compound  symmetry  method  surface energy γ [J/m²]
rhombohedral Ta3C2(01-15) surface  R-3m, No. 166  r2SCAN  2.2